Calculated properties

* Pd₂ScSn₂ [Pmmn, No. 59]: r²SCAN shear modulus μ 32.3 GPa, Young's modulus of elasticity 88.1 GPa, Poisson ratio 0.36, ρ_calc 8.11 g/cm³, modulus of hydrostatic compression 107 GPa, Ranganathan–Ostoja-Starzewski anisotropy index 0.57
* AuCu₁₅Rh₄ [P4/mmm, No. 123]: r²SCAN calculated E_gap with SO coupling 0.00 eV